Simulation summary

compound; space group; method; remark; formation energy [eV per atom]; experiment
intermetallic RuPtCuAl; F-43m, no. 216; MACE-MPA-0 (machine-learned potential); -; -0.2; -
HfNb2N; P4/nmm; AM05; doubtful: it includes the strain energy of another functional's geometry; -0.9; -
intermetallic PtMg7; Fm-3m, no. 225; SevenNet-l3i5 (machine-learned potential); -; -0.2; -
titanium niobium antimonide Ti2NbSb; Ama2, no. 40; LAK; doubtful: it includes the strain energy of another functional's geometry; -0.3; -
barium aluminum tin antimonide Ba6AlSnSb; P-6, no. 174; r²SCAN-L; doubtful: it includes the strain energy of another functional's geometry; -0.6; -
indium gallium phosphide In5GaP6; P3m1, no. 156; rSCAN; doubtful: it includes the strain energy of another functional's geometry; -0.4; -
Mg2Ti4CN; P-3m1, no. 164; r2SCAN; -; -0.8; -
zirconium hafnium tin selenide ZrHfSnSe6; P3m1, no. 156; r²SCAN+rVV10; -; -1.2; -
intermetallic ScNiZnAl; F-43m, no. 216; r2SCAN; -; -0.5; -
intermetallic BaCa2Al; Cmcm, no. 63; HSE06; -; -0.1; -
intermetallic Ni2AgAl3; P3m1, no. 156; r²SCAN+rVV10; -; -0.2; -
intermetallic NbMn8Ni3; P3m1, no. 156; r2SCAN; doubtful; 0.2; -
magnesium molybdenum nitride MgMoN2; R-3m, no. 166; RPA@r²SCAN; -; -0.7; -
vanadium molybdenum carbide VMo2C2; R-3m, no. 166; RPA@PBEsol; doubtful: it includes the strain energy of another functional's geometry; -0.3; -
AuZn3; Pmm2; PBEsol; -; -0.1; AuZn3 (Pm-3n): formation enthalpy = -93.8 kJ/mol (298 K)
intermetallic La2PdNiPb2; P-6m2, no. 187; AM05; -; -0.5; -
WMo3CrC5; Amm2; MS-PBEl; doubtful: it includes the strain energy of another functional's geometry; 0.0; -
chromium bismuth selenide CrBiSe2; R-3m, no. 166; PBEsol; -; -0.4; -
rubidium lead iodide Rb2PbI4; C2/m, no. 12; PBEsol; -; -1.3; -
gold copper tin telluride Au2CuSnTe4; I-42m, no. 121; HSE06; -; -0.2; -
intermetallic HfTa3W4; P4/mmm, no. 123; PBEsol; -; 0.0; -
C6H18B3Cl6N3Ge3; R3c, no. 161; LDA; doubtful: it includes the strain energy of another functional's geometry; -0.6; -
Ga3N2P; R3, no. 146; BLYP; doubtful: it includes the strain energy of another functional's geometry; -0.2; -
Sc4GaC2Pb; P-6m2, no. 187; r²SCAN-L; -; -0.7; -